Calculated properties

When Hf3NiPd2Ga3 [P-6] is calculated with DFT-r2SCAN, the DOS(EF) is 0.20 per eV per atom.
When Ba3Ge2Sb2 [Immm, No. 71] is calculated with r²SCAN+rVV10, the DOS(EF) is 0.44 per eV per atom.
When TiPd2Cu2 [C2/m, No. 12] is calculated with DFT-r2SCAN, the DOS(EF) is 0.50 per eV per atom.
When Co2RhIr2 [Cmmm] is calculated with DFT-r2SCAN, the DOS(EF) is 1.01 per eV per atom.
When Zr3NiAu2Al3 [P-62m] is calculated with DFT-r2SCAN, the DOS(EF) is 0.35 per eV per atom.
When SrPdSi [P213, No. 198] is calculated with DFT-r2SCAN, the DOS(EF) is 0.20 per eV per atom.
We ran r²SCAN+rVV10 on La5NiTe2 [Pbam, No. 55] and found that its DOS(EF) is 0.96 per eV per atom.
When Sc4Ni2RhIn [R-3m] is calculated with DFT-r2SCAN, the DOS(EF) is 0.31 per eV per atom.
When LaSc3 [P-6m2, No. 187] is calculated with DFT-r2SCAN, the DOS(EF) is 1.07 per eV per atom.
When CaRu6As4 [P-6m2, No. 187] is calculated with DFT-r2SCAN, the DOS(EF) is 0.45 per eV per atom.
When TaNiB [Cmcm, No. 63] is calculated with DFT-r2SCAN, the DOS(EF) is 0.33 per eV per atom.
We ran DFT-r2SCAN on SrYPdSe3 [Cmcm, No. 63] and found that its DOS(EF) is 0.64 per eV per atom.
When Rh6Zn5P [Immm] is calculated with DFT-r2SCAN, the DOS(EF) is 0.29 per eV per atom.
We ran DFT-r2SCAN on YPt4In [F-43m, No. 216] and found that its DOS(EF) is 0.59 per eV per atom.
When La2NiRh4Ge3 [P-4m2, No. 115] is calculated with DFT-r2SCAN, the DOS(EF) is 0.56 per eV per atom.
When YNiC2 [Amm2, No. 38] is calculated with DFT-r2SCAN, the DOS(EF) is 0.27 per eV per atom.
When Rh2ZrIn [I4/mmm, No. 139] is calculated with DFT-r2SCAN, the DOS(EF) is 0.30 per eV per atom.
When AgGaAl2 [R-3m, No. 166] is calculated with DFT-r2SCAN, the DOS(EF) is 0.30 per eV per atom.
We ran DFT-r2SCAN on Y3Pd4 [R-3] and found that its DOS(EF) is 0.39 per eV per atom.
When BiMgPtO6 [P42nm, No. 102] is calculated with DFT-r2SCAN, the DOS(EF) is 0.20 per eV per atom.
When Ca3Ni2Ge3 [Cmcm, No. 63] is calculated with DFT-r2SCAN, the DOS(EF) is 0.65 per eV per atom.
When Ir3Ga2Al [P4/mmm] is calculated with DFT-r2SCAN, the DOS(EF) is 0.24 per eV per atom.
We ran DFT-r2SCAN on HfZrCu4Al2 [P-6m2, No. 187] and found that its DOS(EF) is 0.33 per eV per atom.
When Mg2Pd2Zn3 [C2/m] is calculated with DFT-r2SCAN, the DOS(EF) is 0.25 per eV per atom.